Task: estimate the DFT (PBEsol) result for the (100) Rb2NiAs2 surface (space group Cmcm, No. 63) (film 13.5 angstroms in thickness).
Answer: WF 2.35 eV

Task: estimate the r2SCAN meta-GGA result for the (100) Cs2CuBrCl6 surface (space group I4/mmm, No. 139) (film 11.2 angstroms in thickness).
Answer: ⟨d_NN⟩ 2.547 Å, film thickness t from the outermost nuclear positions 10.63 Å and shortest interatomic distance d_min 2.181 Å

Q: What does HSE06 hybrid DFT give for a Tl-for-Hg substitution (Tl_Hg) (site 1 of 3) in Cd2Hg5Te7 (space group I-4m2, No. 119) (site fraction 1/10) (remark: doubtful)?
A: The substitution energy is 0.63 eV.

Q: What does DFT (PBEsol) give for a neutral Y interstitial in Y3PtAuAgIn3 (space group P3) (27-atom cell)?
A: The DOS near E_F (about ±0.4 eV) is 0.452 states/eV per atom.